Formula & Space group & Case & Functional & Minimum Cl-Mo distance [Å] & Cl off-site displacement [Å] \\
\hline
cubic Mo & Im-3m, no. 229 & pair of substitutional Ti and Cl atoms on the Mo sublattice, 108-site supercell, 2.40 Å apart, on lattice sites 2.73 Å apart, sharing 1 host neighbour & r2SCAN & 2.49 & 0.55 \\